DFT results

gaseous O2 (name: oxygen) was studied in binary-encounter-Bethe (BEB) theory on Hartree-Fock orbitals with an ωB97M-V threshold (remark: not checked against measurements; its ionization threshold is unsure), where its Maxwellian electron-impact ionization rate coefficient at Te = 2 eV equals 1.3e-17 m³/s, its Maxwellian electron-impact ionization rate coefficient at Te = 3 eV equals 1.7e-16 m³/s, its Maxwellian electron-impact ionization rate coefficient at Te = 5 eV equals 1.6e-15 m³/s and its Maxwellian electron-impact ionization rate coefficient at Te = 10 eV equals 1.2e-14 m³/s.

gaseous Ga(OH2) (name: aquagallium) was studied in binary-encounter-Bethe (BEB) theory on Hartree-Fock orbitals with an ωB97M-V threshold (remark: not checked against measurements), where its Maxwellian electron-impact ionization rate coefficient at Te = 2 eV equals 3.3e-15 m³/s, its Maxwellian electron-impact ionization rate coefficient at Te = 3 eV equals 1e-14 m³/s, its Maxwellian electron-impact ionization rate coefficient at Te = 5 eV equals 3.1e-14 m³/s and its Maxwellian electron-impact ionization rate coefficient at Te = 10 eV equals 8.5e-14 m³/s.

Within binary-encounter-Bethe (BEB) theory on Hartree-Fock orbitals with an ωB97M-V threshold, gaseous SiF2I (name: difluoroiodosilyl radical) (remark: not checked against measurements) is found to have a Maxwellian electron-impact ionization rate coefficient at Te = 2 eV of 3.1e-16 m³/s, a Maxwellian electron-impact ionization rate coefficient at Te = 3 eV of 2.3e-15 m³/s, a Maxwellian electron-impact ionization rate coefficient at Te = 5 eV of 1.4e-14 m³/s and a Maxwellian electron-impact ionization rate coefficient at Te = 10 eV of 6.6e-14 m³/s.

Within binary-encounter-Bethe (BEB) theory on Hartree-Fock orbitals with an ωB97M-V threshold, gaseous ZrCl3(OtBu) (name: (tert-butoxo)trichlorozirconium) (remark: not checked against measurements; Hartree-Fock's electronic state may differ from DFT's) is found to have a Maxwellian electron-impact ionization rate coefficient at Te = 2 eV of 3.4e-16 m³/s, a Maxwellian electron-impact ionization rate coefficient at Te = 3 eV of 3.5e-15 m³/s, a Maxwellian electron-impact ionization rate coefficient at Te = 5 eV of 2.7e-14 m³/s and a Maxwellian electron-impact ionization rate coefficient at Te = 10 eV of 1.5e-13 m³/s.

gaseous BH2(NHtBu) (name: (tert-butylamino)borane) was studied in binary-encounter-Bethe (BEB) theory on Hartree-Fock orbitals with an ωB97M-V threshold (remark: not checked against measurements), where its Maxwellian electron-impact ionization rate coefficient at Te = 2 eV equals 2.1e-16 m³/s, its Maxwellian electron-impact ionization rate coefficient at Te = 3 eV equals 2.1e-15 m³/s, its Maxwellian electron-impact ionization rate coefficient at Te = 5 eV equals 1.6e-14 m³/s and its Maxwellian electron-impact ionization rate coefficient at Te = 10 eV equals 9.3e-14 m³/s.

Within binary-encounter-Bethe (BEB) theory on Hartree-Fock orbitals with an ωB97M-V threshold, gaseous PhEt (name: ethylbenzene) (remark: not checked against measurements) is found to have a Maxwellian electron-impact ionization rate coefficient at Te = 2 eV of 5.9e-16 m³/s, a Maxwellian electron-impact ionization rate coefficient at Te = 3 eV of 4.1e-15 m³/s, a Maxwellian electron-impact ionization rate coefficient at Te = 5 eV of 2.4e-14 m³/s and a Maxwellian electron-impact ionization rate coefficient at Te = 10 eV of 1.2e-13 m³/s.

gaseous ZnCl2(NH3) (name: amminedichlorozinc) was studied in binary-encounter-Bethe (BEB) theory on Hartree-Fock orbitals with an ωB97M-V threshold (remark: not checked against measurements), where its Maxwellian electron-impact ionization rate coefficient at Te = 2 eV equals 3.2e-16 m³/s, its Maxwellian electron-impact ionization rate coefficient at Te = 3 eV equals 2.7e-15 m³/s, its Maxwellian electron-impact ionization rate coefficient at Te = 5 eV equals 1.8e-14 m³/s and its Maxwellian electron-impact ionization rate coefficient at Te = 10 eV equals 8.8e-14 m³/s.

Within binary-encounter-Bethe (BEB) theory on Hartree-Fock orbitals with an ωB97M-V threshold, gaseous Li(dmae) (name: (2-dimethylaminoethoxo)lithium) (remark: not checked against measurements) is found to have a Maxwellian electron-impact ionization rate coefficient at Te = 2 eV of 6.4e-16 m³/s, a Maxwellian electron-impact ionization rate coefficient at Te = 3 eV of 4e-15 m³/s, a Maxwellian electron-impact ionization rate coefficient at Te = 5 eV of 2.2e-14 m³/s and a Maxwellian electron-impact ionization rate coefficient at Te = 10 eV of 1.1e-13 m³/s.